We ran r²SCAN on the bcc Ta(110) / fcc Cu(111) junction (listed from the bottom up, matched at 10:14 surface cells, strained by up to 1.6%, each crystal's close-packed rows turned from the last one's by 9°) (remark: this method missed its lab check; an idealized interface) and found that its work of adhesion (between the lower Ta and the upper Cu) is 3.51 J/m². When the rock-salt TiN(001) / bcc W(110) junction (listed from the bottom up, matched at 12:15 surface cells, strained by up to 1.7%, each crystal's close-packed rows turned from the last one's by 8°) is calculated with RPBE (remark: the same calculation in r2SCAN missed its lab check; an idealized interface), the work of adhesion (between the lower TiN and the upper W) is 1.80 J/m². When the rock-salt TaC(001) / bcc W(110) junction (listed from the bottom up, matched at 5:7 surface cells, strained by up to 0.3%, each crystal's close-packed rows turned from the last one's by 9°) is calculated with RPBE (remark: the same calculation in r2SCAN missed its lab check; an idealized interface), the work of adhesion (between the lower TaC and the upper W) is 2.90 J/m². We ran vdW-DF-cx on the CsCl-type RhAl(110) / one sheet of graphene / CsCl-type RhAl(110) junction (listed from the bottom up, matched at 5:12:5 surface cells, strained by up to 0.6%, each crystal's close-packed rows turned from the last one's by 5° then 5°, taking the sheet's zigzag rows) (remark: the same calculation in r2SCAN missed its lab check; an idealized interface) and found that its work of adhesion (between the graphene and the upper RhAl) is 0.43 J/m². We ran RPBE on the Si-terminated fluorite CoSi2(111) / 4 atomic planes of bcc Ta(110) / Si-terminated fluorite CoSi2(111) junction (listed from the bottom up, matched at 5:8:5 surface cells, strained by up to 1%, each crystal's close-packed rows turned from the last one's by 25° then 25°, the two leads aligned) (remark: the same calculation in r2SCAN missed its lab check; an idealized interface) and found that its work of adhesion (between the Ta and the upper CoSi2) is 3.22 J/m². When the D022 Al3Nb(112) / 4 atomic planes of hcp Ru(0001) / D022 Al3Nb(112) junction (listed from the bottom up, matched at 3:13:3 surface cells, strained by up to 2.7%, each crystal's close-packed rows turned from the last one's by 19° then 19°, the two leads aligned) is calculated with r²SCAN (remark: this method missed its lab check; an idealized interface), the work of adhesion (between the Ru and the upper Al3Nb) is 4.00 J/m². We ran r²SCAN on the hcp Ru(0001) / L12 Al3Sc(111) junction (listed from the bottom up, matched at 13:3 surface cells, strained by up to 1.3%, each crystal's close-packed rows turned from the last one's by 16°) (remark: this method missed its lab check; an idealized interface) and found that its work of adhesion (between the lower Ru and the upper Al3Sc) is 3.89 J/m². We ran PBEsol on the (111)-oriented fcc Rh/fcc Al bimetallic interface (listed from the bottom up, strained by up to 2.6%, close-packed rows parallel) (remark: the same calculation in r2SCAN missed its lab check; an idealized interface) and found that its work of adhesion (between the lower Rh and the upper Al) is 5.27 J/m².